With ωB97M-V//PBE0-D3(BJ), we obtain for the gas-phase reaction La(OMe)3 + H2O → La(OH)(OMe)2 + MeOH (remark: not checked against measurements) a reaction Gibbs free energy at 298 K and 1 bar of -2 kJ mol⁻¹, a reaction Gibbs free energy at 500 K and 1 bar of -8 kJ mol⁻¹ and a reaction Gibbs free energy at 700 K and 1 bar of -15 kJ mol⁻¹.